At the r²SCAN+rVV10 level, Hf single atom on pristine 1T-phase TiS2 monolayer, free-standing (remark: not checked against measurements; a trap on the path costs more to leave) shows a penetration barrier through the sheet from the landing site of 1.45 eV.

At the HSE06 level, substitutional cobalt on the indium site in indium monophosphide shows a shortest Co–P separation, defect charge 0 of 2.38 Å, a Co displacement from the ideal lattice site, charge state 0 of 0.03 Å, a shortest Co–P separation, defect charge -1 of 2.40 Å and a Co displacement from the ideal lattice site, charge state -1 of 0.04 Å.

According to HSE06, an As dangling bond (backed by two Ga and one In) near the interface of Al2O3 on In0.5Ga0.5As(110) (0.6 Å into the In0.5Ga0.5As from interface 1, the upper (110) face of In0.5Ga0.5As against Al2O3) (remark: one site in one model; the defect moves or rebonds away from this site; a charge may be bound only by the small cell) has a net spin polarization N↑ − N↓ in charge state 0 of 1 Bohr magnetons, an As–Al bond length, the shortest bond of the As atom, in charge state 0 of 2.446 Å, a Q(As) from IAO analysis, charge state 0 of -0.26 e and a Hirshfeld spin moment of the As atom carrying the most spin, charge state 0 of 0.69 Bohr magnetons.

According to r²SCAN+rVV10, oxygen-deficient antipolar Pbca HfO2 with cation fractions of 12.5% La and 6.25% Ti compensated by vacancies at 3.12% of the oxygen positions (fully relaxed, single Hf26La4Ti2O62 SQS) has an effective coordination of La atoms of 7.2, a d_mean(La), bond length of 2.436 Å, an effective coordination of Hf atoms of 6.6, a d_mean(Hf), bond length of 2.127 Å, an effective coordination of Ti atoms of 4.9 and a d_mean(Ti), bond length of 1.944 Å.

According to ωB97M-V//ωB97X-D3(BJ), H-atom loss from the weakly bound gas-phase complex HSCH2CH2SH⁻ to give HSCH2CH2S⁻ (parent molecule: 1,2-ethanedithiol) (remark: not checked against measurements; the ion is at best metastable) has a ΔE_diss(0 K) of 1.11 eV.

According to a collision-limit estimate on PBE0-D3(BJ), the gas-phase reaction TeCl2 → TeCl + Cl (remark: not checked against measurements; spin-orbit coupling is treated only roughly) has a maximum possible log10 k∞ at 200 °C, k∞ in s⁻¹ of -12.0, a maximum possible log10 k∞ at 300 °C, k∞ in s⁻¹ of -7.1 and a maximum possible log10 k∞ at 400 °C, k∞ in s⁻¹ of -3.7.

At the r²SCAN-D4//ωB97X-D3(BJ) level, the gas-phase dissociative ionization e⁻ + MoCl3(OMe) → MoCl3 + OCH3⁺ (rearranged) + 2 e⁻ (remark: not checked against measurements) shows a thermodynamic energy threshold E_thr at 0 K of 10.76 eV.

At the ωB97M-V//ωB97X-D3(BJ) level, the gas-phase dissociation SiCl3(OiPr)⁺ → SiCl2(OiPr)⁺ + Cl (remark: not checked against measurements) shows a ΔE_diss(0 K) of 1.75 eV.

According to HSE06 (partly with r²SCAN force constants) + T-matrix and Boltzmann transport, Y on Ge's site in diamond-cubic Ge [Fd-3m] (charge -1, Y relaxed off the site, no free-carrier scattering, 1e20 defects/cm³) (remark: the same calculation in r2SCAN missed its lab check on dopants that give free carriers; from a small supercell, whose images affect the defect strongly; rough, as an atom is too loosely held to be harmonic) has a mean phonon scattering rate at 0.5 THz due solely to defect-induced IFC changes of 0.31 ns⁻¹, a mean phonon scattering rate at 1 THz due solely to defect-induced IFC changes of 33 ns⁻¹, a mean phonon scattering rate at 1.5 THz due solely to defect-induced IFC changes of 44 ns⁻¹, a mean phonon scattering rate at 2 THz due solely to defect-induced IFC changes of 130 ns⁻¹, a mean phonon scattering rate at 3 THz due solely to defect-induced IFC changes of 100 ns⁻¹ and a mean phonon scattering rate at 4 THz due solely to defect-induced IFC changes of 81 ns⁻¹.

At the scalar-relativistic r²SCAN level, a single gas-phase pair of neutral B and Cu atoms (lowest state found, positive when the dipole vector (− to +) points toward Cu) shows an electric dipole moment at an internuclear distance of 0.8 Å of -0.01 D, an electric dipole moment at an internuclear distance of 0.9 Å of 0.11 D, an electric dipole moment at an internuclear distance of 1 Å of 0.30 D, an electric dipole moment at an internuclear distance of 1.1 Å of 0.55 D, an electric dipole moment at an internuclear distance of 1.2 Å of 0.83 D and an electric dipole moment at an internuclear distance of 1.3 Å of 1.11 D.

At the HSE06 band edges on the r²SCAN+rVV10 line-up level, the Ag(001)/P4mm-KNbO3(001)/Ag(001) junction in short circuit (17 cation planes thick, ending in KO, fcc Ag strained to fit the film, abrupt single-domain model) (remark: this method missed its lab check; sensitive to the k-mesh; carriers spilled into the film in r2SCAN+rVV10, so barriers and fields reflect a pinned band edge, not the interface) shows an E_C − E_F at the interface that the polarisation points away from of 2.30 eV, an n-type SBH (polarization into the interface) of 1.41 eV, a p-type SBH (polarization away from the interface) of 0.61 eV and a hole barrier Φ_h at the interface with positive bound polarization charge of 1.49 eV.

At the rev-vdW-DF2 level, IrH(PF3)3 adsorbed on Al/Ir-terminated IrAl(110) shows a nearest-neighbour Ir_ads–Al_surf distance of 2.58 Å, a shortest adsorbate-surface Ir-Ir bond length of 2.91 Å, a nearest-neighbour P_ads–Ir_surf distance of 2.47 Å, a nearest-neighbour H_ads–Ir_surf distance of 1.74 Å, a largest Ir-P bond length inside the adsorbate of 2.31 Å and a largest F-P bond length inside the adsorbate of 1.64 Å.

At the HSE06 level, a V_Ga–H complex near the a-HfO2/a-InGa3Zn2O8 interface (d_int = 3.0 Å (in a-InGa3Zn2O8, from interface #1)) (remark: one site in one model; includes a wider rearrangement of the stack; not checked against measurements) shows a binding energy relative to interstitial H 4.9 Å into amorphous InGa3Zn2O8, bound positive, Fermi level at the amorphous InGa3Zn2O8 conduction band edge of 0.67 eV.

At the ωB97M-V//ωB97X-D3(BJ) level, the gas-phase dissociation GaCl3(AsH3) → GaCl3 + AsH3 (remark: not checked against measurements) shows a bond dissociation energy (BDE) at 0 K of 0.51 eV.

According to r²SCAN with HSE06 band edges, substitutional beryllium on the germanium site in zinc blende Ge0.5Si0.5 [F-43m] (under the most favourable growth conditions for the dopant, Δμ_Be = 0 eV and Δμ_Ge = 0 eV relative to the elemental phases) (remark: not checked against measurements) has a formation energy in the -2 charge state with the Fermi level at the valence band maximum of 2.50 eV and an E_form (E_F at midgap) of 1.40 eV.

According to r²SCAN + transition-state theory with a kT/h prefactor, a Si dangling bond (backed by two Si and one Ge, a centre of the Pb family) near the interface of SiO2 on Si0.75Ge0.25(001) coherently strained to Si (0.9 Å into the Si0.75Ge0.25 from interface 1, total charge 0, reaction: Si-H → bare Si + H in a nearby bond) (remark: one path at one site in one model; more than one step, with one saddle converged; the products have a lower arrangement; the same calculation in HSE06 missed its lab check) has a log10 of the ZPE-corrected reverse rate constant in s⁻¹ at 125 °C of 6.8 and a log10 of the ZPE-corrected reverse rate constant in s⁻¹ at 400 °C of 9.5.

According to scalar-relativistic ωB97M-V, a single gas-phase pair of neutral K and Se atoms (lowest-energy state found, zero impact parameter, as a function of c.m. collision energy) (remark: not checked against measurements) has an apsis of the collision at 1 eV of 2.008 Å, an apsis of the collision at 3 eV of 1.880 Å, an apsis of the collision at 10 eV of 1.631 Å, an apsis of the collision at 30 eV of 1.340 Å, an apsis of the collision at 100 eV of 1.045 Å and an apsis of the collision at 300 eV of 0.775 Å.

At the r²SCAN+rVV10 level, a free-standing (001) film of 6 cation layers cut from β (C2/m) Ga2O3 (indexed on a 12.2 × 3.0 × 5.8 Å cell, 2×1 cell, with 2 × (O replaced by NH) on each face per 37 Å² cell) (remark: the same calculation in HSE06 missed its lab check; sensitive to the arrangement of H; the k-mesh can miss a band edge) shows an IP (bulk VBM, average of both sides) of 7.36 eV.

According to r²SCAN + Landauer transport, the bcc Mo(110) / Y-terminated C15 Al2Y(111) junction (layers listed bottom to top, 23:6 commensurate supercell, up to 1.5% strain, close-packed directions misaligned by 9° between successive crystals) (remark: this method missed its lab check on sharp joins of pure metals; an idealized interface) has a RA product of 2.19 fΩ m², a mean probability of electron backscattering into the lower Mo for incidence from that side of 77.4 %, a mean reflection probability, electrons incident from upper Al2Y of 37.8 % and a Landauer conductance per unit area of 0.2629 ×10¹⁵ S/m².

At the LAK on r²SCAN geometries level, an In atom (bonded to 5 O; to 6 O without the defect; 2.61 Å from the defect) at an O vacancy (charge 0; the missing O was bonded to 4 In; nearest metals In at 1.6 Å, In at 2.0 Å, In at 2.2 Å, In at 2.6 Å and Ga at 3.7 Å) in amorphous 4:1:1 indium-gallium-zinc oxide (remark: such values missed their lab check, which had only other elements; a learned potential made the glass; it may ionize in a larger cell) shows a quadrupole coupling constant C_Q of ¹¹⁵In of -137 MHz.

According to PBE0-D3(BJ)//ωB97X-D3(BJ), dissociative electron capture by gaseous ZrHF3 to give ZrF3 + H⁻ (remark: not checked against measurements) has a thermodynamic energy threshold E_thr at 0 K of 2.42 eV.

At the PBEsol ΔSCF on r²SCAN+rVV10 geometries level, a Hf atom (in Cl3Hf; bonded to 3 Cl, and to 2 O of the surface) of the adsorbed product of the step O-H* + HfCl4 → O-HfCl3* + HCl on am-InGaZnO4 with a surface OH concentration of 6.9 per nm² (surface coverage 0.86 nm⁻²) (remark: its lab check passed, but had no case like this; one small patch, and a learned potential made the glass; the surface is metastable, as it has a lower form; its calibration, in a metal, may not carry over; the product may have lower forms; less sure for a transition metal in a compound) shows a BE(Hf 4f7/2) relative to E_vac of the surface prior to adsorption (single-line experimental calibration) of 21.56 eV.

According to rev-vdW-DF2, SiFCH3* → SiCH3* + F* on the Si-terminated TaSi2(10-12) surface (remark: not checked against measurements) has an energy change of the surface reaction, each species adsorbed on its own of -0.34 eV.

According to HSE06 on r²SCAN geometries, an O atom (bonded to 3 Ga; 2.64 Å from the defect) at an O vacancy (charge +2; the missing O was bonded to 3 Ga; nearest metals Ga at 2.0 Å, Ga at 2.2 Å, Ga at 2.3 Å, Ga at 3.2 Å and Ga at 3.9 Å) in amorphous In-Ga mixed oxide with a molar In-to-Ga ratio of 1:5 (remark: such values missed their lab check; a learned potential made the glass) has a ¹⁷O quadrupolar coupling constant C_Q of 6.65 MHz.

According to PBEsol ΔSCF on r²SCAN+rVV10 geometries, a surface Ti atom (bonded to H and 8 Si, and to Si of the adsorbate; level with the adsorbate-free surface's top heavy atom) beside reacted SiH2I2 (split into SiH2 (on Si and Ti) and 2 × I (on Ti)) on bare C54-TiSi2(001) (coverage 0.64 per nm²) (remark: its lab check passed, but had no case like this; the thin slab distorts; the surface is metastable, as it has a lower form; its calibration, in a metal, may not carry over; other products may be lower) has a Ti 2p3/2 binding energy (referenced to the Fermi level, calibrated to one measured line) of 453.82 eV.

According to r²SCAN with HSE06 band edges, an iron interstitial defect in cuprite red copper oxide (atoms exchanged with reservoirs of the pure elements) (remark: a lower state may be missing; not checked against measurements) has an E_form (E_F at midgap) of 2.08 eV and a ground-state defect charge for E_F − E_V = E_g/2 of 1 e.

At the ωB97M-V/SMD//B3LYP-D4 with no outer waters level, the aqueous conversion of [Ti(H2PO2)(OH)3(H2O)2] (distorted octahedral, singlet, ligand bound by 1 O) to [Ti(H2PO2)(OH)3] (tetrahedral, singlet, ligand bound by 1 O) (balanced by liquid water; ligand, in any protonation state: hypophosphite) (remark: not checked against measurements) shows a standard Gibbs energy difference (products − reactants) at 25 °C of 14.9 kJ/mol.

At the RPBE//rev-vdW-DF2 level, H2 adsorbed on Ru(0001) precovered with 13.8 H per nm² (1.02 nm² cell) (remark: the same calculation in rev-vdW-DF2 missed its lab check on clean surfaces) shows an adsorbate binding energy (negative = attractive) of 0.04 eV.

According to r²SCAN+rVV10, the etch step CH3Cl(g) → CH3 (on 1 O) + Cl (on 1 Hf) (CH3Cl breaking its C-Cl bond) on bare a-HfO2 slab (1.19 nm² surface cell) (remark: not checked against measurements; one patch of a glass that a learned potential made) has a binding energy of the reactant on the surface before reaction (negative if bound) of -1.08 eV and an energy of the product relative to the separated reactants of -1.82 eV.

According to transition-state theory on rev-vdW-DF2//r²SCAN+rVV10, the etch step *WOF3 + *F → WOF4(g) (the W is an adatom, and takes F from the terrace) on W(110) whose terrace holds 3.5 F atoms per nm² (1.13 nm² surface cell) (remark: not checked against measurements; a higher saddle may lie on the way; the products lie above the transition state) has a log10 of the rate constant for crossing the barrier (in s⁻¹) at 25 °C of -4.0, a log10 of the rate constant for crossing the barrier (in s⁻¹) at 250 °C of 3.0 and a log10 of the rate constant for crossing the barrier (in s⁻¹) at 600 °C of 6.7.

According to scalar-relativistic PBE0, a single gas-phase pair of neutral F and Bi atoms (lowest potential curve found, separated-atom asymptote set to zero) (remark: not checked against measurements) has a pair potential V(r) at r = 0.25 Å of 7253.2 eV, a pair potential V(r) at r = 0.3 Å of 4679.5 eV, a pair potential V(r) at r = 0.35 Å of 3165.6 eV, a pair potential V(r) at r = 0.4 Å of 2225.9 eV, a pair potential V(r) at r = 0.45 Å of 1605.7 eV and a pair potential V(r) at r = 0.5 Å of 1177.0 eV.

According to r²SCAN+rVV10, anatase TiO2 with 1 Nd for Ti and 1 F for O in 8 formula units (lowest arrangement found, stress-free, space group Cm, the ideal anatase cell's axes a ≤ b) (remark: not checked against measurements; its symmetry isn't settled; includes local shifts around the defects) has a mean Ti polar displacement along the a axis of 0.028 Å, a polar displacement parallel to b averaged over titanium sites of 0.000 Å and a polar displacement parallel to c averaged over titanium sites of 0.064 Å.